Q: What does r2SCAN+D3(BJ)-ATM give for an O_F center (site 1 of 2) in CdKFr₂F₆ (I4/m) (1/18 substitution) (remark: doubtful: the average over energy may be far from the value at the Fermi level itself, and can even change the other way)?
A: The electronic density of states near the Fermi level (within about 0.4 eV) is 0.610 states/eV per atom.

Q: What does hybrid DFT (HSE06) give for SnPdRhHf(110) (F4̄3m) (6.9-Å-thick slab)?
A: The work function is 4.12 eV.

Q: What does hybrid DFT (HSE06) give for a neutral S vacancy (next to 3 Hg and 1 Zn) in MgHg3Zn2S6 (Cm) (36-atom cell)?
A: The calculated largest energy gap near the Fermi level is 2.083 eV and the calculated energy gap between occupied and unoccupied states is 2.083 eV.

Q: What does hybrid DFT (HSE06) give for a Ga_Al center in SnAlRu₃Y (P6̄m2) (1/6 substitution) (remark: doubtful: it includes the strain energy of another functional's geometry)?
A: The substitution energy is 0.27 eV.

Task: estimate the r2SCAN+rVV10 result for the (010) surface of ScCoTiSi2 (C2/m) (7.7 Å film).
Answer: surface energy γ 2.55 J m⁻²

Task: estimate the rev-vdW-DF2 result for a Sn_Ga center in a sheet of AlGaSe₃ (1/6 substitution).
Answer: M_tot per cell 1 μ_B and maximum site-projected spin moment 0.159 μ_B

Q: What does DFT (r2SCAN) give for a v_Cu⁰ center (site 2 of 3) in Al₆Cu₅Ni (Cmmm) (36-site supercell)?
A: The maximum host-atom displacement is 0.125 Å.

Task: estimate the hybrid DFT (HSE06) result for Zr substituting for Hf in ScHfCoZn (P4mm) (25% Zr).
Answer: electronic density of states near the Fermi level (within about 0.4 eV) 0.459 states/eV per atom and spin polarization around the Fermi energy 12.91 %